Calculated properties

Within r2SCAN+rVV10, Mg-Ge co-doped h-BN-like AlN (16.7% Mg, 16.7% Ge of cation sites), constrained to be planar (σ = 0, single SQS configuration, Al32Mg8Ge8N48) is found to have a volume per cation site of 20.28 Å³ and a c/a ratio of 1.268.
Within r2SCAN+rVV10, non-polar orthorhombic (Pbcn) HfO2 with Ca on 3.12% of the cation sites, compensating vacancies on 1.56% of the O sites and uncompensated vacancies on 3.12% of the O sites (σ = 0, single SQS configuration, Hf31CaO61) is found to have a volume per cation site of 36.16 Å³.
tetragonal (P42/nmc) Hf0.5Zr0.5O2 co-doped with 3.12 at.% Ge and 3.12 at.% Ce (cation basis) (σ = 0, single SQS configuration, Hf15Zr15GeCeO64) was studied in r2SCAN+rVV10, where its volume per cation site equals 33.41 Å³.
Within r2SCAN+rVV10, ZrO2 (polar orthorhombic Pca2₁) doped with Zn on 3.12% of the cation sublattice and charge-balanced by vacancies on 1.56% of O sites (film orientation (001), biaxial strain +2%, one Zr31ZnO63 SQS, switching path: uniform, via Pbcm, oxygen through the cation planes) is found to have a volume per cation site (at the transition state) of 33.81 Å³ and a calculated band gap (at the transition state) of 3.38 eV.